Calculations on a neutral O-site vacancy in lanthanum oxide (La2O3) (P6/mmm) (O-rich environment, 30 atoms per supercell) with WC (remark: doubtful: it includes the strain energy of another functional's geometry) yield a defect formation energy of 6.1 eV.

With optB86b-vdW, we obtain for the (0001) face of alpha-quartz germanium dioxide (P3221) (film thickness 9.6 Å) an electron affinity (EA) of 5.2 eV.

Calculations on Ta6SnSb (Pm-3) with DFT (PBEsol) (remark: doubtful) yield a N(E) within ~0.4 eV of EF of 0.679 states/eV per atom.

In experiments on HfO2 (monoclinic, P21/c), the band gap is 6.0 eV (approximate). With HSE06@PBE, we obtain for hafnium oxide (HfO2) (P42/nmc) a calculated energy band gap of 6.4 eV.

Calculations on a nanosheet of SnGeSeTe (Pm) (1L nanosheet) with rev-vdW-DF2 (remark: doubtful) yield a cleavage energy Ecl of 0.5 J/m².

Calculations on Ge2As2Te5 (P-3m1) with MS2 yield a calculated maximum bandgap in the neighbourhood of the Fermi energy of 0.320 eV and a calculated highest occupied to lowest unoccupied eigenvalue gap of 0.320 eV.

Calculations on the (001) face of InScO3 (C2/m) (film thickness 13.1 Å) with DFT (PBEsol) yield an electron affinity (EA) of 3.8 eV.

With MS2, we obtain for a nanosheet of Ga4TeSeS2 (remark: doubtful) an electron affinity (EA) of 3.9 eV.

In the lab, HfTiO4 (Pbcn) shows a density of 7.21 g/cm³. With DFT (PBEsol), we obtain for hafnium titanate (HfTiO4) (P2/c) a lattice parameter along the a axis of 5.459 Å, a unit-cell edge length b of 5.469 Å, a cell parameter along the c axis of 5.728 Å, a volumetric mass density of 6.398 g/cm³, a mean nearest-neighbor separation of 1.945 Å and a cell angle beta (conventional cell) of 118.2 deg.

With DFT (PBE), we obtain for the (11-20) face of CdHgZnS3 (P3m1) (film thickness 8.2 Å) an electron affinity (EA) of 4.5 eV.

Calculations on the (110) face of L10 PdAu (film thickness 6.0 Å) with EAM (force field) yield a surface energy of 1.3 J/m².

With DFT (PBE), we obtain for the (001) face of W2Mo (Fmmm) (film thickness 20.2 Å) a mean nearest-neighbor separation of 2.715 Å, a vertical distance between the film's topmost and bottommost nuclei of 17.78 Å and a separation of the closest pair of atoms of 2.673 Å.

Calculations on the (10-11) face of T2-MgAl2C2 (film thickness 10.5 Å) with DFT (PBE) yield an electron affinity (EA) of 2.0 eV.

With DFT (PBEsol), we obtain for the (010) face of GeSiO4 (P21212) (film thickness 9.4 Å) (remark: doubtful: it includes the strain energy of another functional's geometry) a surface energy of 1.3 J/m².

With DFT (PBE), we obtain for a neutral Si-site vacancy (next to 1 Ge and 3 Sn) in Si4Ge3Sn (P3m1) (32-atom supercell) a mean radial displacement of the defect's first coordination shell (positive outward) of -0.274 Å and a maximum host-atom displacement of 0.276 Å.

With r2SCAN meta-GGA, we obtain for Fe substituting for Pt in half-Heusler ScPtSb (1 in every 8 substituted) an energy of substitution of 3.0 eV.

With DFT (PBE), we obtain for W4Se5S3 (Cm) a calculated maximum bandgap in the neighbourhood of the Fermi energy of 0.853 eV and a calculated highest occupied to lowest unoccupied eigenvalue gap of 0.853 eV.

Calculations on In6P2Sb3As (Pmm2) with SevenNet-l3i5 (machine-learned potential) yield a bulk modulus K of 44 GPa.

Experimentally, Rb3Mn2Cl7 (I4/mmm) has an ordered moment of 4.2 μB (Sr3Ti2O7 type, for Mn, along c, grown from the melt, neutron diffraction). With TPSS, we obtain for Rb3Mn2Cl7 (I4/mmm) a maximum local spin moment of 4.519 μB.

With rev-vdW-DF2, we obtain for PbNiI4 (C2/m) a magnetization M of 0.3 μB per atom.

With DFT (PBEsol), we obtain for the (100) face of Co2HfSi2 (I4/mmm) (film thickness 3.7 Å) a vacuum work function of 4.8 eV.

Calculations on the (100) face of dicobalt carbide (Co2C) (Pnnm) (film thickness 10.8 Å) with DFT (PBEsol) yield a mean nearest-neighbor separation of 1.873 Å, a vertical distance between the film's topmost and bottommost nuclei of 9.457 Å and a separation of the closest pair of atoms of 1.845 Å.

Calculations on strontium gallium tantalate (Sr2GaTaO6) (I4/m) with PBE0@PBE yield a calculated energy band gap of 6.7 eV.

With DFT (PBEsol), we obtain for the (11-20) surface of BaHfO2 (R3m) (5.5 Å film) an ionization energy of 2.3 eV.

Calculations on the (11-20) face of trigonal barium disilicide (film thickness 8.1 Å) with DFT (PBEsol) yield a vacuum work function of 3.2 eV.

Calculations on In2AlBO6 (R32) with HSE06@PBE yield a calculated energy band gap of 3.7 eV.

With DFT (PBEsol), we obtain for the (11-20) face of SnGe4STe4 (R3m) (film thickness 8.4 Å) a mean nearest-neighbor separation of 2.693 Å, a vertical distance between the film's topmost and bottommost nuclei of 6.516 Å and a separation of the closest pair of atoms of 2.437 Å.

Calculations on In substituting for Si (site 1 of 5) in Co2Ni2Si7Ge (Fmm2) (1 in every 14 substituted) with DFT (PBE) yield an energy of substitution of 1.6 eV.

With DFT (PBE), we obtain for a film, in (11-20) orientation, of cadmium sulfide (CdS) (~8 Å thick, outermost S replaced by Se) an ionization energy of 6.0 eV.

With DFT (PBEsol), we obtain for Ga5AlPN2As3 (Pm) a mean atomic volume of 18 A^3/atom.

Calculations on InGaAlP3 (P3m1) with HSE06 hybrid DFT yield a calculated maximum bandgap in the neighbourhood of the Fermi energy of 2.035 eV and a calculated highest occupied to lowest unoccupied eigenvalue gap of 2.035 eV.

Measurements on bulk CaF2 (Fm-3m) find a band gap of 12.5 eV. Calculations on the (111) face of calcium fluoride (CaF2) (Fm-3m) (film thickness 12.7 Å) with HSE06@PBE yield a calculated energy band gap of 8.7 eV.